Simulation summary

According to r2SCAN+rVV10, Sb_6 on TiN(111):F, with F in all sites of the next N layer (most stable configuration found, no reaction with the surface) (remark: this method missed its lab check; an idealized termination) has a cluster binding energy per atom with respect to atoms in vacuum (> 0 if bound) of 2.33 eV, a splitting energy into 4-atom + 2-atom adsorbed clusters of 1.33 eV and a splitting energy into 3-atom + 3-atom adsorbed clusters of 2.73 eV.
According to PBEsol, a 5-atom Bi cluster on Ru(0001), with a full layer of H in fcc hollows (lowest form found, unreacted with the surface) (remark: the same calculation in r2SCAN+rVV10 missed its lab check; a larger cell may hold a lower, longer shape) has a cluster binding energy per atom with respect to atoms in vacuum (> 0 if bound) of 3.07 eV and a splitting energy into 3-atom + 2-atom adsorbed clusters of -1.24 eV.